Simulation summary

We ran HISS on missing O atom near the interface of amorphous La2O3 with amorphous SiO2 (4.9 Å into a-La2O3 from interface 1, 4 La neighbors, EF = E_VBM(a-La2O3), O2 molecule reference) (remark: one site in one model; includes a wider rearrangement of the stack; not converged with the cell's size; not checked against measurements) and found that its formation energy (q = +1) is 1.26 eV, its formation energy (q = 0) is 5.70 eV and its formation energy (q = -2) is 15.58 eV. When the yttrium-oxygen pair (Y(Al)–O(i)) in alpha-Al2O3 [R-3c] (charge +1, spin 1/2, about C1 symmetry, nucleus: O with 3 Al at 1.85 to 1.98 Å and 1 Y at 2.31 Å, 3.34 Å from the atom with the most spin) is calculated with DD-PBE0 on HSE06 geometries, the Fermi contact hyperfine coupling a_iso of ¹⁷O is -12.6 MHz, the axial component of the ¹⁷O hyperfine tensor, (A∥ − A_iso)/2 is -7.21 MHz, the nuclear quadrupole coupling constant of ¹⁷O is 2.56 MHz and the ∫(ρ↑ − ρ↓) dV over the atom's Voronoi cell is 0.039 electrons. We ran r²SCAN on HSE06 geometries on the magnesium-titanium pair (Mg(In)–Ti(In)) in bixbyite In2O3 (charge +1, spin 1/2, on the In site with 6 O at a mean 2.18 Å and the In site with 6 O at a mean 2.19 Å, about C1 symmetry, nucleus: O with 1 Ti at 1.93 Å and 3 In at 2.32 to 2.48 Å, 2.25 Å from the atom with the most spin) (remark: a lower, rearranged state exists; in a test radical the isotropic part was over 25% off the all-electron value) and found that its Fermi contact hyperfine coupling a_iso of ¹⁷O is -62.3 MHz and its axial component of the ¹⁷O hyperfine tensor, (A∥ − A_iso)/2 is -51.1 MHz. We ran ωB97M-V/SMD//B3LYP-D4 on the second transition state of Si-Si bond rupture in Si(OH)3-SiF3, modelling silicon, by F⁻(aq) (3 further explicit waters, etchant at 1 mol/L, associative path; at this point: Si-Si breaks) and found that its Wiberg bond order between the central Si and the leaving Si is 0.37, its IAO net charge q(Si) of the central atom is 1.82 e and its IAO charge on the leaving Si is 1.16 e. When CH3OH* → CH3O* + H* on Mo(321) precovered with 7.2 Cl/nm² (A = 1.11 nm²) is calculated with harmonic transition-state theory on rev-vdW-DF2 (remark: this method missed its lab check on clean surfaces' barriers), the base-10 logarithm of the forward reaction rate constant in s⁻¹ at 200 °C is 11.7, the base-10 logarithm of the forward reaction rate constant in s⁻¹ at 300 °C is 11.9, the base-10 logarithm of the forward reaction rate constant in s⁻¹ at 400 °C is 12.1 and the log10 of the reverse rate constant in s⁻¹ at 300 °C, per site at unit coverages is 0.5. We ran r²SCAN on an O atom (bonded to 2 In and 2 Zn; 2.90 Å from the defect) at an O vacancy (charge 0; the missing O was bonded to 2 In, 1 Ga and 1 Zn; nearest metals Ga at 2.2 Å, Zn at 2.2 Å, In at 2.3 Å, In at 2.6 Å and In at 3.0 Å) in a-In–Ga–Zn–O with cation ratio In:Ga:Zn = 2:1:1 (remark: such values missed their lab check; a learned potential made the glass; includes a lasting rearrangement of the glass) and found that its ¹⁷O quadrupole coupling constant (C_Q) is -1.17 MHz and its EFG asymmetry parameter η is 0.76. When Be substituting for Ga at a mixed (a+c) threading dislocation in GaN [P63mc] (slip vector 1/3⟨11-23⟩, slip plane (1-100), line sense [0001], minimum-energy core found, single defect in a cell 10.4 Å long along the line) is calculated with r²SCAN (remark: this method missed its lab check in Si; may not be converged with the cell's size), the binding energy to the dislocation in charge state -1 (positive = attractive) is 1.58 eV. We ran r²SCAN on an O atom (bonded to 2 In and 1 Ga; 3.31 Å from the defect) at an O vacancy holding one H (charge +1; as H on metal; the missing O was bonded to 1 In and 2 Ga; nearest metals Ga at 1.9 Å, In at 2.2 Å, Ga at 2.4 Å, Ga at 2.9 Å and Ga at 3.5 Å) in amorphous oxide of In and Ga in the atomic ratio 1:1 (remark: not checked against measurements; a learned potential made the glass; without the cell's charged background, about 0.2 eV higher per unit of positive charge; with the core hole its sign may differ) and found that its initial-state O 1s binding energy relative to the average for oxygen in the defect-free film is 0.00 eV and its change in the atom's initial-state O 1s binding energy on introducing the defect is 0.20 eV. When an ordered alloy with Ge on 1 of 16 Cu sites in Cu [Fm-3m] (neutral Cu15Ge cell of symmetry Im-3m, in tension along [110], other stresses relaxed) is calculated with r²SCAN, the dilatation at 1% applied strain in tension is 0.3 %, the dilatation at 2.5% applied strain in tension is 0.7 %, the dilatation at 5% applied strain in tension is 1.1 %, the dilatation at 6.2% applied strain in tension is 1.3 %, the dilatation at 7.5% applied strain in tension is 1.4 % and the dilatation at 8.1% applied strain in tension is 1.4 %. We ran rev-vdW-DF2 on the band of the bend of OH bonded to Si (mixed with the motion of the slab's own bonds; Si-O stretch of OH bonded to Si; 9 modes per cell) on OH/Si(111) at 1 ML coverage (one OH atop each surface Si) (simulation cell of 1.2 nm²) (remark: not checked against measurements; an idealized termination) and found that its out-of-plane IR intensity per cell is 300 km/mol. When the band of the rock of SH2 bonded to Zn (mixed with the wag of SH2 bonded to Zn; the higher in wavenumber of 2 such; one mode per cell) at the reacting site before the step S-H* + HfCl4 → S-HfCl3* + HCl on sphalerite-type ZnS(110) with a 2:1 mix of molecular and dissociated (SH + H) H2S, totaling one molecule per surface Zn (simulation cell of 1.2 nm²) is calculated with rev-vdW-DF2 (remark: not checked against measurements), the out-of-plane IR intensity per cell is 0.0 km/mol. We ran optB88-vdW//rev-vdW-DF2 on CH3 adsorbed on Al-terminated RuAl(100) precovered with 1.9 chd per nm² (1.61 nm² cell, chd: 1,3-cyclohexadiene) (remark: the same calculation in rev-vdW-DF2 missed its lab check on clean surfaces) and found that its ΔE_ads (negative for stable adsorption) is -2.43 eV. When a W atom (bonded to 5 S at 2.37 to 2.42 Å; 2.4 Å from the defect's centre; 3.0 Å into the monolayer WS2 from the other interface) at an S vacancy (charge -1; spin moment 1 μB; 1.5 Å into the monolayer WS2 from the interface) in a stack of non-crystalline HfO2 on top of a single WS2 monolayer is calculated with r²SCAN ΔSCF on HSE06+D3(BJ) geometries (remark: atoms' shifts narrowly missed their lab check; one small model of the interface; the mean of any spin-split line), the W 4f core-level binding-energy shift relative to the mean line inside the defect-free monolayer WS2 is -0.85 eV. We ran LAK on r²SCAN geometries on SiGe (F-43m) with Zn on 3.12% of the Si sites (7.3×10²⁰ cm⁻³) (ordered alloy, periodic array of neutral dopants, at the undoped r2SCAN lattice, no spin-orbit coupling) (remark: not checked against measurements; the band is ill-defined at some k-points; the Fermi level is uncertain) and found that its hole Fermi energy measured down from the top of the valence band is 0.371 eV and its depth of the Fermi level below the CBM is 1.276 eV. We ran transition-state theory with Eckart tunneling on PBE0-D3(BJ)//ωB97X-D3(BJ) on the gas-phase protolysis Ir(cod)Cp + HI → Ir(cod)I + CpH (cod: 1,5-cyclooctadiene) (remark: the same calculation in ωB97M-V missed its lab check on rates) and found that its base-10 logarithm of the limiting high-pressure rate constant k∞ in cm³ molecule⁻¹ s⁻¹ at 100 °C is -23.3, its base-10 logarithm of the limiting high-pressure rate constant k∞ in cm³ molecule⁻¹ s⁻¹ at 200 °C is -21.4, its base-10 logarithm of the limiting high-pressure rate constant k∞ in cm³ molecule⁻¹ s⁻¹ at 300 °C is -20.1 and its base-10 logarithm of the limiting high-pressure rate constant k∞ in cm³ molecule⁻¹ s⁻¹ at 400 °C is -19.2. We ran binary-encounter-Bethe (BEB) theory on Hartree-Fock orbitals with an ωB97M-V threshold on gaseous SiBrI3 (name: bromotriiodosilane) (remark: this method missed its lab check) and found that its peak total electron-impact ionisation cross-section is 21.5 Å². We ran ωB97M-V//ωB97X-D3(BJ) on the gas-phase dissociative electron attachment e⁻ + LaCl2(NHtBu) → LaCl2 + NHtBu⁻ (remark: not checked against measurements) and found that its thermochemical onset at 0 K is 3.36 eV. When mercury on the titanium site in tetragonal SrTiO3 (charge -1, spin 1/2, about C1 symmetry, nucleus: Hg with 6 O at 2.09 to 2.26 Å, part of the defect and with the most spin) is calculated with DD-PBE0 on HSE06 geometries (remark: this charge is never the stable one; some of the distortion may be the host's own), the ∫(ρ↑ − ρ↓) dV over the atom's Voronoi cell is 0.267 electrons. When a surface O atom (bonded to H and 2 La, and to Zr of the adsorbate; donating an H bond to O; 0.1 Å above the adsorbate-free surface's top heavy atom) beside the adsorbed product of the step O-H* + Zr(NEtMe)4 → O-Zr(NEtMe)3* + HNEtMe on hydroxylated hexagonal La2O3(0001) with a surface OH concentration of 10.0 × 10¹⁴ cm⁻² (areal coverage of 0.83 per square nanometer) is calculated with PBEsol ΔSCF on r²SCAN+rVV10 geometries (remark: its lab check passed, but had no case like this; one of several forms of this termination; the surface is metastable, as it has a lower form; the substrate's O line converged slowly; the product may have lower forms; a little less sure, as it converged slowly), the O 1s chemical shift referenced to the substrate's own O 1s line is 2.28 eV. We ran r²SCAN on the C40-VSi2(0001)/O (7 nm⁻²)/C40-VSi2(0001) structure (bottom-up layer sequence, 0° between close-packed rows) (remark: an idealized interface; a lower structure may exist) and found that its Bader charge per area on the O (positive = electron loss) is -11.2 e/nm². When oxygen on the arsenic site in zinc blende AlAs [F-43m] (total magnetic moment 0 μB for q = +1 and 1 μB for q = 0) is calculated with DD-r²SCAN (remark: other motions may carry the capture; such barriers missed their lab check, and real ones can be far lower), the non-radiative electron-capture barrier by Marcus theory, starting from charge state +1 is 0.07 eV. We ran HSE on substitutional F at the O site in a-InGaZnO with In:Ga:Zn = 2:3:1 (O site, defect-free cell: d(O–Ga) = 1.91 Å, d(O–Zn) = 1.95, 1.98 Å, d(O–In) = 2.20 Å) (remark: a learned potential made the glass; not checked against measurements; one site in one model; one of its charges may have a lower form; the ion has left its site, so it's more like an interstitial near a neutral vacancy; a lower form of another sort isn't counted) and found that its (+1/-1) charge transition level below the CBM is -0.49 eV. When the reaction Si-H + H2S → Si-SH + H2 of one molecule with one Si-H bond in hydrogenated amorphous silicon carbide (a-SiC:H, 42 at.% H, Si40C44H60 cell) (attack at Si bearing 1 H and 3 C, leaving H attached to 1 Si, at one 1.49 Å bond selected for a low-energy product) is calculated with r²SCAN+rVV10 (remark: this method missed its lab check on reaction energies; the glass is a bond-switching model), the Gibbs energy of reaction ΔrG (25 °C, by-product as a free gas, all partial pressures 1 bar) is -0.68 eV, the Gibbs energy of reaction ΔrG (400 °C, by-product as a free gas, all partial pressures 1 bar) is -0.56 eV and the Gibbs energy of reaction ΔrG (900 °C, by-product as a free gas, all partial pressures 1 bar) is -0.46 eV. When an S atom (bonded to H and C, and to Al of the surface; donating an H bond to F) of intact adsorbed EtSH on AlN(0001), with three F for every four top Al atoms (coverage 1.00 per nm²) is calculated with HSE06 ΔSCF on r²SCAN+rVV10 geometries (remark: its lab check passed, but had no case like this; the slab has an unscreened polarization field; the slab's own field lowers the top's lines by roughly 0.55 eV against the substrate's; a bond of the surface opens), the S 2p3/2 core-level binding energy (CLBE, from the surface's pre-adsorption vacuum level, aligned to one measured peak) is 169.99 eV. We ran GGA-PBEsol on perovskite-phase SrHfO3 with Sn occupying 6 of the Hf sites in 8 formula units (constant-strain, single-domain values at 0 K for one stress-free quasirandom P-1 structure, pseudocubic axes ordered a ≤ b ≤ c) (remark: the same calculation in r2SCAN+rVV10 missed its lab check) and found that its average static permittivity ⟨εs⟩ is 19.2, its static relative permittivity along the a axis is 19.8, its static εr along b is 18.6 and its static relative permittivity along the c axis is 19.3. When the short-circuited TiN(111)/Pca2_1-HfO2(001)/TiN(111) heterostructure with each electrode terminated by its Ti plane (8 cation planes thick, rock-salt TiN strained to fit the film, abrupt single-domain model, polarization counted from cubic fluorite, with 1/2 O removed for each outermost cation at its top interface, polarized toward the top interface) is calculated with PBEsol on r²SCAN+rVV10 geometries (remark: not checked against measurements), the out-of-plane electric field Ez inside the film (negative if antiparallel to P) is -2.8 MV/cm. We ran r²SCAN on an isolated [2-1-10] nanowire with a diameter of 1.08 nm, made of NbSi2 [P6222] (wire stoichiometry Nb10Si20, 30 atoms in the 1D unit cell, temperature 300 K, axial current flow) (remark: not checked against measurements; partly reconstructed from the ideal cut; magnetic here, unlike the bulk, perhaps spuriously; functionals differ widely on its moments; its moments gain little, and may vanish with more k-points; very sensitive to the Fermi level) and found that its Sharvin conductance is 2.00 G₀, its G_ballistic/A is 0.170 ×10¹⁵ S/m², its specific ballistic conductance (G/A) divided by its bulk value is 0.474, its conductivity relative to bulk at the same constant relaxation time is 0.196 and its majority-spin fraction of the ballistic conductance is 42 %. We ran r²SCAN on a Ga atom (bonded to 4 O; 3.68 Å from the defect) at an O vacancy (charge +2; the missing O was bonded to 1 In, 1 Ga and 1 Zn; nearest metals In at 2.1 Å, Zn at 2.3 Å, Ga at 2.6 Å, Ga at 3.7 Å and Ga at 3.9 Å) in a-In–Ga–Zn–O with cation ratio In:Ga:Zn = 1:2:1 (remark: such values missed their lab check; a learned potential made the glass) and found that its quadrupole interaction constant C_Q of the ⁷¹Ga nucleus is 16.1 MHz and its EFG asymmetry parameter η is 0.66. When an O atom (bonded to 1 In and 3 Zn; 3.70 Å from the defect) at an O vacancy with one H 4.0 Å away (charge -1; as H on metal; the missing O was bonded to 2 In and 1 Ga; the metals nearest to the vacant site are Zn at 1.7 Å, In at 2.0 Å, In at 2.5 Å, Zn at 3.0 Å and Ga at 3.5 Å) in a-InGaZnO4 model prepared by cooling at 270 K/ps is calculated with HSE06 on r²SCAN geometries (remark: such values missed their lab check; a learned potential made the glass; it may ionize in a larger cell; metals trap two of the electrons, and in HSE06 such forms are almost never as stable as charge +1), the ¹⁷O quadrupole coupling constant (C_Q) is 2.61 MHz. When an O atom (bonded to 4 In; 3.92 Å from the defect) at an O vacancy holding one H (charge +1; as H on metal; the missing O was bonded to 1 In and 3 Zn; nearest metals Zn at 2.0 Å, In at 2.2 Å, Zn at 2.3 Å, In at 3.0 Å and Zn at 3.1 Å) in amorphous oxide of In and Zn in the atomic ratio 1:1 is calculated with LAK on r²SCAN geometries (remark: such values missed their lab check; a learned potential made the glass; includes a lasting rearrangement of the glass), the ¹⁷O quadrupole coupling constant (C_Q) is -1.94 MHz. When the reaction Si-O + H2S → Si-SH + H-O of one molecule with one Si-O bond in fluorosilicate glass (SiOF) with 7% F (modelled as Si36F8O68) (mean over 3 typical bonds) is calculated with rev-vdW-DF2 on r²SCAN+rVV10 geometries (remark: barely checked against measurements; the glass is a bond-switching model; probably about 0.2 eV too low, to judge by coupled cluster on molecules; at some sites the attacked bond doesn't fully break), the energy of the transition state with respect to the separated reactants (free molecule and glass) is 2.00 eV and the activation barrier ΔE‡ referenced to the molecule's most stable precursor state at the bond is 2.15 eV. We ran r²SCAN+rVV10//rev-vdW-DF2 on the surface reaction Ta(CH3O)2(NH2)(ads) + H(ads) → Ta(CH3O)(NH2)(ads) + CH3OH(ads) on N-terminated ε-TaN(10-11) (remark: this method puts whole depositions too far uphill) and found that its surface reaction energy ΔE, each adsorbate in its own cell is 1.52 eV.